Computed values

- O-doped 2H-MoS₂ (P63/mmc) with 2.08% of S sites substituted (7.7×10²⁰ cm⁻³), layered bulk crystal, periodic neutral dopants, pristine r2SCAN+rVV10 cell, no SOC: TASK on r2SCAN+rVV10 geometries (remark: not checked against measurements) energy of the conduction valley at K relative to the valley between Γ and K (undoped host) -0.071 eV, change on doping in the energy of the conduction valley at K relative to the valley between Γ and K -0.072 eV